Computed values

formula	symmetry	system	theory	remark	electron affinity [eV]
GaIn7Se8	Cm	2D sheet, 1L nanosheet	r²SCAN+D3(BJ)	doubtful	4.2
AlHSiSr	-	slab cut parallel to the (11-20) plane, ca. 8 Å thick, outermost hydrogen exchanged for fluorine	PBEsol	-	3.3
monoclinic zinc molybdenum oxide	-	(110) face, thickness t = 3.6 Å	HISS	-	3.7
Ga2Ge2O7	P21/c	(010) surface, 9.7 Å film	HSE06	-	5.2
Ba2CuO8P2	C2/m	(001) face, thickness t = 6.6 Å	HSE06	not the ground state	3.0
BeS2Se2Zn3	R3m	(11-20) face, thickness t = 9.5 Å	PBEsol	-	3.5
CdPbSn2Te4	C2/m	(010) face, thickness t = 8.8 Å	rev-vdW-DF2	-	4.2
Cd3Cl2O2	P21/c	(001) face, thickness t = 6.0 Å	PBEsol	-	4.8